Simulation summary

## TaRhSn (space group F-43m), temperature: 900, doping: 20
r²SCAN with spin-orbit coupling results
n-type conductivity mass at 900 K and a doping level of 10²⁰ cm⁻³: 0.55 m_0
peak thermoelectric power factor (PF) for electrons at 900 K with a constant relaxation time of 10 fs: 36.8 μW/(cm K²)
(S²σ)_max for electron doping along the highest-PF axis (CRTA, τ = 10 fs, T = 900 K): 36.8 μW/(cm K²)
inertial (conductivity) effective mass at 900 K with 10²⁰ holes/cm³: 1.52 m_0
(S²σ)_max for hole doping (CRTA, τ = 10 fs, T = 900 K): 144.4 μW/(cm K²)
peak thermoelectric power factor (PF) for holes along the most favourable axis at 900 K with a constant relaxation time of 10 fs: 144.4 μW/(cm K²)